Task: estimate the DFT (r2SCAN) result for substitutional Fe in Ti (space group #194).
Answer: local magnetic moment on Fe 2.91 μ_B, trace of the relaxation volume tensor -5.1 Å^3 and minimum Fe-Ti distance 2.83 angstrom

Q: What does RPBE on r2SCAN geometries give for Fe migration by the vacancy mechanism in TiC (space group Fm-3m) (on C's site, paired with a vacancy of C)?
A: The magnetic moment of Fe at the transition state is 0 μ_B.

Task: estimate the optB86b-vdW on r2SCAN geometries result for a Fe substitutional on Ti in Ti2CN (space group #141) (an ordered alloy).
Answer: local magnetic moment on Fe 2.26 μ_B

Task: estimate the PBEsol on r2SCAN geometries result for Fe interstitial migration in Ti5Si3 (titanium silicide) (space group #193).
Answer: magnetic moment of Fe at the transition state 0 μ_B